DFT results

polar orthorhombic (Pca21) ZrO2 with Be on 9.38% of the cation sites and compensating vacancies on 4.69% of the O sites, stress-free, one quasi-random Zr29Be3O61 cell, uniform polarization reversal through the tetragonal structure | HSE06 on r2SCAN+rVV10 geometries (remark: not checked against measurements; a more distorted form of the stress-free polar phase is lower; the tetragonal structure is distorted; the reversed state isn't stable) | kinetic barrier to reach the tetragonal polymorph: 14.4 meV per formula unit